r2SCAN ΔSCF on r2SCAN+rVV10 geometries run on hydroxylated α-Al2O3(0001), with 15.3 bridging OH per nm², Si atom (in C4H12NSi; bonded to 2 H and N, and to O of the surface) of the adsorbed product of the step O-H* + SiH2(NHtBu)2 → O-SiH2(NHtBu)* + tBuNH2, coverage 0.73 per nm² (remark: not checked against measurements; the product may have lower forms) finished: core-level Si 2p3/2 binding-energy shift (relative to Si bonded to 2 H and 2 N in gaseous SiH2(NHtBu)2) = -0.70 eV, initial-state part of the Si 2p3/2 shift (relative to Si bonded to 2 H and 2 N in gaseous SiH2(NHtBu)2) = 0.07 eV, final-state (screening) part of the Si 2p3/2 shift (relative to Si bonded to 2 H and 2 N in gaseous SiH2(NHtBu)2) = -0.77 eV
RPBE + Boltzmann transport run on tetragonal pentatungsten trisilicide (remark: the same calculation in r2SCAN missed its lab check; the mean free path is too short for Boltzmann transport to be reliable) finished: phonon-limited electrical resistivity along a at 673 K = 127 μΩ·cm, electron-phonon resistivity at 673 K along [001] = 154 μΩ·cm, average electrical resistivity over crystal directions at 673 K, phonon scattering only = 135 μΩ·cm
LAK ΔSCF on r2SCAN geometries run on amorphous indium gallium zinc oxide with an atomic ratio of In:Ga:Zn = 2:1:1, Zn atom (neighbours O at 1.87, 1.93 and 1.96 Å; nearest metal Zn at 3.13 Å; 2.93 Å from the defect) at interstitial H (charge +1; as a hydroxyl; nearest metals Zn at 2.3 Å, Ga at 2.4 Å, Zn at 2.9 Å, Zn at 3.0 Å and In at 3.0 Å) (remark: not checked against measurements; a learned potential made the glass; the structure isn't a minimum in HSE06; without the cell's charged background, about 0.2 eV higher per unit of positive charge) finished: Zn 2p core-level shift (CLS) from the mean Zn binding energy in the pristine film = 0.68 eV
PBEsol run on Heusler ScPd2Sn (space group Fm-3m), r2SCAN structure finished: ρλ at constant λ = 14.1 ×10⁻¹⁶ Ω m²